DFT results

When SrSnS$_{3}$ in Pnma, #62 is calculated with HSE06, the calculated least direct gap is 1.92 eV.

When Cs2PtH4 in P42/mnm is calculated with HSE06, the calculated least direct gap is 4.51 eV.